First-principles data

hydroxylated (101) face of α-cristobalite SiO$_{2}$ with 4.9 OH nm⁻² present as single silanols, band of the bend of OH bonded to Si (mixed with the Si-O stretch of OH bonded to Si; the lower in wavenumber of 2 such; one mode per cell) at the reacting site after the step O-HfCl3* + H2O2 → O-HfCl2(OOH)* + HCl (earlier: HfCl4 binds at O-H and loses Cl as HCl), 1.6 nm² cell; HSE06-D3(BJ) (remark: such values missed their lab check in r2SCAN+rVV10; the product may have lower forms); wave number (harmonic): 880 1/cm
a-In-Zn-O (cation ratio In:Zn = 1:3), O atom (bonded to 3 In; 3.41 Å from the defect) at an O vacancy holding one H (charge -1; as H on metal; the missing O was bonded to 3 In and 1 Zn; nearest metals In at 1.6 Å, In at 2.0 Å, Zn at 2.3 Å, In at 2.7 Å and In at 3.6 Å); HSE06 on r2SCAN geometries (remark: such values missed their lab check; a learned potential made the glass; it may ionize in a larger cell; metals trap two of the electrons, and in HSE06 such forms are almost never as stable as charge +1); C_Q (e²qQ/h) of ¹⁷O: 4.88 MHz
Ge-Ge bond cleavage by F⁻ in the germanium cluster model Ge(GeH$_{3}$)(OH)$_{2}$-GeH$_{3}$ in water, 1 further explicit water, etchant at 1 mol/L, associative path; LC-ωPBE-D3(BJ)/SMD//B3LYP-D4 (remark: this method missed its lab check; with so few waters the separated reactants lie too high, so the etchant seems too reactive); ΔG(separated reactants → product complex) at 25 °C: -0.8 kJ/mol
interstitial iron near the Si$_{4}$O$_{5}$N$_{2}$/Si(001) heterointerface, 0.2 Å into the Si from interface 2, bonded to 1 N + 4 Si at charge +2, bonded to 1 N + 5 Si at charge -1; HSE06 (remark: one site in one model; one charge is only metastable; includes a wider rearrangement of the stack; not converged with the cell's size); (+2/+1) charge transition level above the Si VBM: -1.04 eV; (+2/+1) charge transition level below the CBM of Si: 2.16 eV; (+2/+1) charge transition level above the VBM of amorphous Si$_{4}$O$_{5}$N$_{2}$: 1.18 eV; CTL (+2/+1) depth below the a-Si$_{4}$O$_{5}$N$_{2}$ CBM: 4.83 eV; (0/-1) charge transition level above the Si VBM: 1.98 eV; (0/-1) charge transition level below the CBM of Si: -0.85 eV
hexagonal GaN, ($\mathrm{Mn_{Ga}}$–$\mathrm{Ca_{Ga}}$) defect complex, charge 0, spin 3/2, about Cs symmetry, nucleus: N with 1 Mn at 1.77 Å, 2 Ga at 1.97 Å and 1 Ca at 2.29 Å, 1.77 Å from the atom with the most spin; HSE06; PAW-sphere p spin population of the atom: -0.090 electrons
3C-SiC (F-43m), P on Si's site next to a vacancy of Si, 3C polytype, charge 0, spin 3/2, about Cs symmetry, nucleus: Si with 4 C at 1.83 to 1.92 Å, 4.91 Å from the atom with the most spin, mean of 2 alike; DD-PBE0 on HSE06 geometries; ∫(ρ↑ − ρ↓) dV over the atom's Voronoi cell: 0.009 electrons
reconstructed OH-terminated amorphous InGaZnO$_{4}$ after substitution of OH by Cl at an areal density of 3.4 nm⁻², recoil ejection of Zn from the surface, kick along the outward normal to the Zn atom, which has 3 Zn-O and 1 Zn-Cl bonds to the surface and lies 1.79 Å below the highest atom, 1.16 nm² cell at 0 K; HSE06 on r2SCAN geometries (remark: not checked against measurements; a learned potential made the glass); ΔE for removal of neutral Zn to infinity (all atoms frozen): 7.79 eV
the reaction SiHCl3* → SiHCl2* + Cl* on Si-terminated CoSi2(111) precovered with 2.7 Me-amd per nm², 1.49 nm² cell, Me-amd: N,N'-dimethylacetamidinate; harmonic transition-state theory on rev-vdW-DF2 (remark: this method missed its lab check on clean surfaces' barriers; the layer has a lower arrangement that the search missed; the barrier may be too low, as DFT didn't follow the whole path); log10 of the forward rate constant in s⁻¹ at 200 °C: 5.4; log10 of the forward rate constant in s⁻¹ at 300 °C: 6.9; log10 of the forward rate constant in s⁻¹ at 400 °C: 7.9; log10 of the unblocked reaction probability per gas-surface encounter at 300 °C (no blocking by the layer): -6.0
one Zr atom on free-standing monolayer h-BN with a 21.8° tilt boundary of pentagons and heptagons, with N-N bonds, where it lands from above; r2SCAN+rVV10; Zr Bader charge: 0.42 e; Zr magnetic moment (Hirshfeld): 3.09 μB; net magnetic moment (spin): 4 μB; shortest Zr-N distance: 2.54 Å; shortest Zr-B distance: 2.60 Å
6-layer MoS$_{2}$ with stacking sequence AbA-BcB-AbA-BcB-CaC-AbA, sites lettered from the bottom, anions in capitals; r2SCAN+rVV10 (remark: not checked against measurements); mean electrostatic potential at the atomic positions in layer 2 referenced to that in layer 1 (bottom layer counted first): -45.6 mV; upward e⁻ transfer (layer 1 → layer 2): 1.69 ×10¹² cm⁻²; mean electrostatic potential at the atomic positions in layer 3 referenced to that in layer 2 (bottom layer counted first): 54.4 mV; upward e⁻ transfer (layer 2 → layer 3): -1.80 ×10¹² cm⁻²; mean electrostatic potential at the atomic positions in layer 4 referenced to that in layer 3 (bottom layer counted first): -55.6 mV; upward e⁻ transfer (layer 3 → layer 4): 1.79 ×10¹² cm⁻²
a-In-Ga-O (cation ratio In:Ga = 2:1), O atom (of those within 4 Å) whose 1s level changes most at an O vacancy holding one H (charge +1); r2SCAN ΔSCF (remark: not checked against measurements; a learned potential made the glass; without the cell's charged background, about 0.2 eV higher per unit of positive charge; some sites aren't minima in HSE06; some sites include a lasting rearrangement of the glass); ΔE$_{B}$(O 1s) relative to the O average in the defect-free film (mean of 24 sites): 0.15 eV; O 1s BE shift vs. the defect-free film's O mean (lowest of 24 sites): -0.58 eV; O 1s chemical shift with respect to the average O 1s binding energy in the defect-free film, highest of 24 sites: 0.67 eV; relative O 1s binding energy (O mean in the defect-free film set to zero), mean across the 5 sites with 2 In + 1 Ga coordination: -0.08 eV; relative O 1s binding energy (O mean in the defect-free film set to zero), mean across the 3 sites with 2 In + 2 Ga coordination: 0.37 eV; relative O 1s binding energy (O mean in the defect-free film set to zero), mean across the 8 sites with 3 In + 1 Ga coordination: 0.34 eV
otherwise clean Si(001)-2×1, with its top layer of Ge, reaction SiHCl2* → SiHCl* + Cl* (decomposition of an adsorbed fragment; the group's Cl moves to a surface Ge atom that is three or more bonds from its site, and its Si atom bonds to a surface Ge atom that is two bonds from its site) at the two atoms of one dimer (Ge-SiHCl2 and Ge-H), 2.36 nm² cell; HSE06-D3(BJ)//r2SCAN+rVV10 (remark: not checked against measurements; the reference surface relaxed to a lower form); reaction energy: 0.42 eV; reaction energy to the product, at the best site found: -0.01 eV